Q: What does DFT-PBEsol give for PbCdSn2Se3S in Cm?
A: The formation enthalpy is -0.47 eV per atom.